According to MACE-MPA-0 (machine-learned potential), SrMoF₆ (space group Fm3̄m, no. 225) (remark: without LO-TO splitting) has a highest optical phonon frequency at Γ of 587 cm-1.

At the r2SCAN level, a (001)-oriented surface of RuInO₄ (space group P2/c, no. 13) (film thickness 10.4 Å) (remark: not the ground state) shows a γ_surf of 1.5 J/m².

At the HSE06 level, a (100)-oriented surface of MgLaRhGe₂ (space group I4̄m2, no. 119) (film thickness 8.3 Å) (remark: doubtful: it includes the strain energy of another functional's geometry) shows a γ_surf of 1.3 J/m².

At the PBEsol level, a bismuth-for-selenium substitution (Bi_Se) (4-fold site) in CaY₂Se₄ (space group Imma, no. 74) (sublattice concentration 1/32) (remark: doubtful) shows a computed widest gap in the density of states around E_F of 0.359 eV.